[DD-r²SCAN] 4H-SiC (space group P63mc), interstitial Au, net spin 1 μB at charge +2 and 0 μB at charge +1, in a metastable form at charge +1 (remark: such values missed their lab check): energy released on relaxing charge state +2 from the equilibrium geometry of charge state +1 to its own = 0.32 eV, mean number of phonons emitted (Huang–Rhys factor) on relaxing in charge state +2 from the charge +1 geometry = 8.0, effective phonon frequency ħΩ for charge state +2 in the +2/+1 configuration coordinate diagram = 32 meV, energy released on relaxing charge state +1 from the equilibrium geometry of charge state +2 to its own = 0.33 eV, mean number of phonons emitted (Huang–Rhys factor) on relaxing in charge state +1 from the charge +2 geometry = 8.1, effective phonon frequency ħΩ for charge state +1 in the +2/+1 configuration coordinate diagram = 32 meV
[LAK on r²SCAN geometries] InGaZnO₄ quenched into the amorphous state at 270 K ps⁻¹, O atom (bonded to 1 In, 2 Ga and 1 Zn; 2.67 Å from the defect) at an O vacancy (charge +2; the missing O was bonded to 2 In, 1 Ga and 1 Zn; nearest metals In at 2.3 Å, Zn at 2.5 Å, In at 3.0 Å, Ga at 3.3 Å and Ga at 3.4 Å) (remark: such values missed their lab check; a learned potential made the glass; includes a lasting rearrangement of the glass): ¹⁷O quadrupolar coupling constant C_Q = 1.15 MHz
[r²SCAN+rVV10] unsupported r-HfO₂(111) film (R3, 5 cation layers), indexed to lattice parameters 5.1, 5.1 and 5.1 Å, each 44 Å² cell with 1 additional F⁻ on the positive surface and an equal number of F on O sites of the negative surface (remark: not checked against measurements; it may have no barrier to the lower form; only metastable): cation-plane spacing d(1–2), numbered inwards from the face at the positive end of the polarisation = 2.968 Å, cation-plane spacing d(2–3), numbered inwards from the face at the positive end of the polarisation = 2.984 Å, cation-plane spacing d(3–4), numbered inwards from the face at the positive end of the polarisation = 3.010 Å, cation-plane spacing d(4–5), numbered inwards from the face at the positive end of the polarisation = 2.946 Å
[HSE06 ΔSCF on r²SCAN geometries] rutile GeO₂, Ga_Ge–V_O center, charge +1, atom: O with 2 Ge at 1.79 to 1.99 Å and 1 Ga at 1.88 Å, 1.9 Å from the defect (remark: such values missed their lab check): ΔBE(O 1s) vs. defect-free bulk = 0.55 eV
[transition-state theory on optB88-vdW//r²SCAN+rVV10] amorphous SiO2 with 4.1 OH per nm², reaction O-H* + WCl5 → O-WCl4* + HCl at a full inhibitor layer of (dimethylamino)trimethylsilane (bound by SiMe3(NMe2) + H* → SiC3H9* + C2H7N; 2.8 per nm²), less one molecule per cell,, 1.45 nm² cell, gas at 10 Pa (remark: not checked against measurements; one patch of a glass that a learned potential made; the slab has a lower form; with estimated vibrations): EA (Arrhenius) for volatile product desorption at 400 °C = 0.49 eV, lg(k_des/s⁻¹) for gaseous product desorption, T = 400 °C = 11.9
[r²SCAN+rVV10] clean NiSi(010) (Pnma setting, b the shortest axis), surface Ni atom (bonded to 4 Si, and to C of the adsorbate; level with the adsorbate-free surface's top heavy atom) beside reacted CF2 (split into CF (on Ni and Si) and F (on Si)), adsorbed at an areal density of 0.89/nm² (remark: the thin slab distorts; the surface is metastable, as it has a lower form; other products may be lower): smallest bonded Ni–Si distance = 2.25 Å, largest bond length d(Ni–Si) = 2.29 Å, Ni–C bond length to the adsorbate = 2.12 Å
[r²SCAN on HSE06 geometries] hexagonal GaN, As_N–V_N center, charge 0, spin 1/2, about Cs symmetry, nucleus: N with 4 Ga at 1.92 to 1.97 Å, 4.7 Å from the atom with the most spin (remark: in a test radical the isotropic part was over 25% off the all-electron value): isotropic part of the nitrogen-14 hyperfine tensor = 31.7 MHz, ¹⁴N anisotropic hyperfine constant b (A∥ = a + 2b) = 3.95 MHz
[ωB97M(2) with measured sublimation enthalpies] reaction MoH2Cp2(g) + 4/3 (CH3)2NNH2(g) → Mo(s) + 2 cyclo[CH2CH2CH2CHCH](g) + 4/3 CH3NCH2(g) + 2/3 N2(g) (remark: the same calculation in ωB97M-V missed its lab check): enthalpy of reaction at 298 K = -1.83 eV
[r²SCAN+rVV10] a free-standing (001) film of 6 cation layers cut from brookite (Pbca) TiO2, indexed on a 9.2 × 5.4 × 5.1 Å cell, with 2 × (O added as a peroxide) on each face per 50 Å² cell (remark: not checked against measurements): surface formation energy (mean of both faces, relative to the crystal and free O2 at 0 K) = 1.64 J/m^2, surface peroxide formation energy E_f per extra O atom (bare slab reference, O₂ reservoir, negative if favorable) = 0.361 eV, abs(E_vac(top face) − E_vac(bottom face)) = 0.08 eV, ΔIP vs. bare film (bulk VBM reference, mean of both surfaces) = 0.23 eV
[r²SCAN on HSE06 geometries] HfZrO₄ (space group No. 7), Si_Hf, polar orthorhombic phase, Hf and Zr in alternate (001) planes, charge +1, spin 1/2, about C1 symmetry, nucleus: Zr with 7 O at 2.03 to 2.27 Å, 3.73 Å from the atom with the most spin: quadrupolar coupling constant of ⁹¹Zr = -28.2 MHz, integrated spin magnetization in the atom's Voronoi volume = -0.001 electrons
[LC-ωPBE-D3(BJ)/SMD//B3LYP-D4] the aqueous cleavage of the Ge-H bond of GeH(GeH3)2-H (a cluster model of germanium) by two HF, 3 further explicit waters, etchant at 1 mol/L, its parts already together, direct path with no adduct (remark: this method missed its lab check; the change with temperature is unreliable; ωB97M-V's barriers for Ge and SiGe are far above those from measured etch rates): log10 of the per-bond transition state theory rate in s⁻¹ at 80 °C with 1 M preformed etchant complex = -9.8
[r²SCAN+rVV10] indium-doped wurtzite AlN (16.7% of cation sites) with dopants only in alternate basal planes, Al₄₀In₈N₄₈ supercell, cell shape and volume relaxed to zero stress: average QTAIM atomic charge of Al = 2.50 e, average QTAIM atomic charge of In = 1.55 e, average QTAIM atomic charge of N = -2.34 e
[r2SCAN] the (501)[010] symmetric tilt grain boundary in β-Sn (remark: not checked against measurements; r2SCAN puts another bulk phase lower; a lower structure may exist; may depend on the cell's size): W_sep (to plain, relaxed crystal faces) = 0.75 J/m^2
[transition-state theory on RPBE//r²SCAN+rVV10] β-Si₃N₄(0001) substrate with reactive-site densities of 6.0 NH₂/nm² and 6.0 NH/nm², reaction N-H* + SiH3(NSi2H6) → N-SiH3* + disilazane (first ligand exchange), slab model with a 1.50 nm² lateral cell (remark: r2SCAN+rVV10 missed its lab check on barriers; a higher saddle may lie on the way; a lower path may exist): log₁₀ of the rate of crossing the barrier from the gas, per free site, in s⁻¹, at p = 1 Torr and T = 100 °C = -21.8, log₁₀ of the rate of crossing the barrier from the gas, per free site, in s⁻¹, at p = 1 Torr and T = 200 °C = -17.4, log₁₀ of the rate of crossing the barrier from the gas, per free site, in s⁻¹, at p = 1 Torr and T = 300 °C = -14.4, log₁₀ of the rate of crossing the barrier from the gas, per free site, in s⁻¹, at p = 1 Torr and T = 400 °C = -12.3
[r²SCAN+rVV10] amorphous Al₂O₃ with 7.2×10¹⁴ F atoms/cm², reaction Al(NH3)* + 3 F* → Al vacancy + AlF3(NH3)(g) at a top Al atom (originally bonded to 2 O and 2 F), periodic surface cell, 1.11 nm² in area (remark: not checked against measurements; a state may be metastable; one patch of a glass that a learned potential made; the surface is metastable, as it has a lower form): desorption energy of the volatile etch product = 2.72 eV
[r²SCAN+rVV10] ZrO₂:Y (Pca2₁, 6.25% cation-site substitution, 1.56% of O sites vacant for charge balance), (001) film, 0% biaxial strain, Zr₃₀Y₂O₆₃ SQS cell, single domain, axis 1 = long axis, axis 3 ∥ P (fluorite reference) (remark: not checked against measurements): effective piezoelectric coefficient d33,f of a clamped film along the film normal = -4.10 pm/V
[r²SCAN+rVV10] bare W(110) surface, reaction MoCl5 → MoCl5* (between the inhibitors) at a full inhibitor layer of hexanethiol (bound by HexSH → C6H13S* + ½ H2; 6.1 per nm²), less one molecule per cell,, 1.48 nm² of surface per supercell (remark: not checked against measurements; the adsorbed precursor is ionized, so this holds only at about one per cell; the inhibitors move aside, over an unknown barrier; the reference layer relaxed to a lower form; the top may be a constrained point on the way into the layer): activation barrier relative to the adsorbed state = 1.07 eV
[detailed balance with unit sticking on rev-vdW-DF2] CH2CHCHCH2 adsorbed on Ru(0001) (remark: this method missed its lab check on binding energies): log10 of the desorption rate constant in s⁻¹ at 200 °C = -8.7, log10 of the desorption rate constant in s⁻¹ at 300 °C = -4.0, log10 of the desorption rate constant in s⁻¹ at 400 °C = -0.8
[r²SCAN on rescaled PBEsol geometries] CoAl (space group No. 221), unsupported (110) film with a thickness of 0.8 nm, made, thickness: 4 atomic layers, top-side adsorbate: ordered F at 8.9 atoms/nm², temperature: 300 K, transport direction: [001] (remark: not checked against measurements): Sharvin conductance per unit width = 9.14 G₀/nm, conductance per unit cross-section in the ballistic limit = 0.888 ×10¹⁵ S/m², ballistic G/A as a fraction of the bulk value = 2.13, σ/σ_bulk in the constant relaxation time approximation with τ = τ_bulk = 1.49, ballistic conductance ratio G/G_clean (same crystallographic direction) = 1.01
[r2SCAN] diamond cubic Si (space group No. 227), P_Si (remark: may be far off, from a poor partition): Bader charge of the P atom in charge state +1 = -1.55 e
[r²SCAN-D4//ωB97X-D3(BJ)] gas-phase reaction e + SiHClI₂ → SiHI₂ + Cl⁺ + 2e (remark: not checked against measurements): minimum energy thermochemically required for the reaction at 0 K = 17.36 eV
[scalar-relativistic CCSD(T)] pair of neutral Ne and I atoms in vacuum, lowest potential curve found, separated-atom asymptote set to zero (remark: not checked against measurements): potential energy of interaction with the atoms 1.8 Å apart = 4.412 eV, potential energy of interaction with the atoms 2 Å apart = 2.253 eV, potential energy of interaction with the atoms 2.2 Å apart = 1.130 eV, potential energy of interaction with the atoms 2.4 Å apart = 0.552 eV, potential energy of interaction with the atoms 2.6 Å apart = 0.260 eV, potential energy of interaction with the atoms 2.8 Å apart = 0.115 eV
[r²SCAN with half a core hole] a-InGaZnO (In:Ga:Zn = 5:1:6), O atom (neighbours Ga at 1.91 Å (which has 4 O), Zn at 2.01 Å (4 O), In at 2.26 Å (5 O), In at 2.28 Å (5 O); 2.14 Å from the defect) at an O vacancy (charge +2; the missing O was bonded to 1 In, 1 Ga and 2 Zn; nearest metals Zn at 2.0 Å, Ga at 2.1 Å, In at 2.3 Å, Zn at 2.8 Å and Zn at 3.0 Å), 1 eV broadening applied, energy calibrant: measured ZnO peak (remark: not checked against measurements; a learned potential made the glass): O K-edge absorption cross section at the 1st of 2 peaks = 1.16 Mb, O K-edge XAS intensity at the top of peak 2 of 2 (as a cross section) = 0.88 Mb
[r2SCAN] clean (100) surface of Si₀.₅Ge₀.₅ with a p(2×2) arrangement of buckled dimers, recoil ejection of Si from the surface, Si recoil perpendicular to and away from the surface, site 0.88 Å below the outermost atom, 3 Si–Ge surface bonds, cell area 1.22 nm², 0 K (remark: Bader's method divides the host's own bonds unreliably): q_Bader of the kicked Si (before the kick) = 0.23 e, avg. Bader charge (bonded Ge neighbors, pre-kick) = -0.16 e
[rev-vdW-DF2] Co_3 on clean GaAs(110), putative global minimum, including any reaction with the surface (remark: the same calculation in r2SCAN+rVV10 missed its lab check; an atom lies within the surface; it reacts with the surface, and a lower structure may well be missing; its magnetic state differs between methods): −E_form per atom of the adsorbed cluster, relative to isolated adatoms (positive = stable) = 0.63 eV, formation energy per atom relative to the bulk metal = 1.18 eV, Eb/n relative to isolated gas-phase atoms (positive = bound) = 3.99 eV
[r²SCAN+rVV10//rev-vdW-DF2] H atom adsorbed on Ir(111) at a CN precoverage of 6.8 nm⁻², slab area 1.03 × 10⁻¹⁴ cm² per cell (remark: the same calculation in rev-vdW-DF2 missed its lab check on clean surfaces; the layer rearranges into a higher form than its reference, and a lower one may exist; the search may have missed a lower arrangement of the layer): ΔEf (vs. H₂(g)) = -0.18 eV, change in adsorbate binding energy from the clean surface (positive = weakened, negative = strengthened) = 0.44 eV
[CCSD(T)//ωB97X-D3(BJ)] gas-phase reaction WCl₆ + CH₃OH → W(CH₃O)Cl₅ + HCl (remark: the same calculation in ωB97M-V missed its lab check on transition metals' reaction enthalpies): ΔrH(298 K) = -69.7 kJ/mol
[PBEsol] wurtzite Al₀.₆₇Sc₀.₃₃N co-doped with Mg (4.17% of cation sites) and Si (4.17% of cation sites), stress-free, Al₂₈Sc₁₆Si₂Mg₂N₄₈ SQS supercell, one configuration: longitudinal bulk acoustic wave velocity along the c axis, open circuit = 8.39 km s⁻¹
[ωB97X-D3(BJ)] gaseous TeS2⁻, doublet, anion of: tellurium disulfide: net Hirshfeld charge on the Te atom = 0.06 e, net charge on each S atom from Hirshfeld population analysis = -0.53 e, Hirshfeld spin population ρ_spin(Te) = 0.50, Hirshfeld spin population per S atom = 0.25
[binary-encounter-Bethe (BEB) theory on Hartree-Fock orbitals with an ωB97M-V threshold] gaseous SnH2(OH)2, name: dihydridodihydroxotin (remark: not checked against measurements): total electron-impact ionization cross section at the peak = 7.65 Å², electron kinetic energy at the ionisation cross-section peak (E_peak) = 80 eV
[HSE06 ΔSCF on r²SCAN+rVV10 geometries] AlN(101̄0) surface with every topmost Al capped by one NH₂ and every topmost N by one H, C atom (in C2H5Al; bonded to 3 H and C) of the adsorbed product of the step N-H* + N-AlEt2* → (N)2AlEt* + C2H6 (earlier: AlEt3 monomer binds at N-H and loses Et as C2H6), adsorbed at an areal density of 1.08/nm² (remark: its lab check passed, but had no case like this; the product may have lower forms): C 1s core-electron binding energy (CEBE) from the adsorbate-free substrate's vacuum level on a scale anchored to one measured line = 289.12 eV
[r²SCAN+rVV10] Ce-doped t-ZrO₂ (P42/nmc, 6.25% Ce on cation sites), in-plane lattice fixed to the polar phase's (001) plane at 0% biaxial strain, most stable orientation of this phase, one Zr₃₀Ce₂O₆₄ special quasirandom structure (remark: not checked against measurements): mean optical dielectric constant = 5.20